First-principles data

[r²SCAN] Cd2AgCe (No. 225): electronic density of states near the Fermi level (within about 0.4 eV) = 0.730 states/eV per atom, spin polarization near the Fermi level = 26.79 %, largest atomic spin magnetic moment = 1.011 μ_B